DFT results

We ran r²SCAN on the interstitial-interstitial C–N complex in cubic molybdenum (Mo) (Im$\bar{3}$m) (3.66 Å pair in a 108-site cell, first shells of 6 Mo for C and 6 Mo for N, 1 host atom common to both) (remark: not checked against measurements; the interaction reaches far, so further shells and periodic images may matter) and found that its E$_{bind}$ (> 0 attractive, < 0 repulsive) is 0.374 eV. When the Cu-O complex (substitutional Cu and off-center substitutional O on two Ir sites) in cubic iridium (Ir) (Fm$\bar{3}$m) (supercell of 108 sites, pair distance 2.89 Å, ideal sites 2.72 Å apart, 1 shared host neighbour, O with 3 neighbouring Ir) is calculated with r²SCAN (remark: this method missed its lab check on indium's pairs in Cu and Ag; may include binding to the vacancy beside O), the E$_{bind}$ (> 0 attractive, < 0 repulsive) is 0.101 eV. When the Cu-C pair (Cu on Co's site and interstitial C) in Co (Fm-3m) (108-site supercell, 3.95 Å apart, sharing 1 host neighbour, C beside 6 Co) is calculated with PBEsol on rescaled r2SCAN geometries (remark: not checked against measurements), the E$_{bind}$ (> 0 attractive, < 0 repulsive) is -0.019 eV. We ran PBEsol on rescaled r2SCAN geometries on the Pt-C complex (substitutional Pt and off-center substitutional C on two Ni sites) in orthorhombic nickel monosilicide (NiSi) (Pnma) (MnP structure, 96-atom host supercell) (remark: not checked against measurements; may include binding to the vacancy beside C; the interaction reaches far, so further shells and periodic images may matter) and found that its binding energy of the lowest-energy configuration found (positive = attractive) is 0.254 eV.